| Formula | Case | Functional | Remark | C_Q(¹⁷O) [MHz] |
|---|---|---|---|---|
| am-InGaZnO4 | O atom (bonded to 3 In and 1 Zn; 3.93 Å from the defect) at an O vacancy holding two H (charge +2; as one H on metal and a hydroxyl; the missing O was bonded to 2 Ga and 1 Zn; nearest metals Ga at 1.8 Å, Ga at 1.9 Å, Zn at 2.5 Å, Zn at 3.9 Å and Ga at 3.9 Å) | LAK on r2SCAN geometries | such values missed their lab check; a learned potential made the glass | -2.25 |